First-principles data

Si3N4, Al migration by the interstitial mechanism, β-phase, charge +1 | DFT (r2SCAN) (remark: this method missed its lab check) | migration energy along the [0 0 1] direction 0.58 eV
ZnO (zinc monoxide), In_{i} diffusion, q=+3 | hybrid DFT (HSE06) (remark: r2SCAN's barrier changed by +0.34 eV from the smaller supercell to the larger, so it may not be converged in the cell's size; this method missed its lab check) | E_m in the (0 0 1) plane 1.46 eV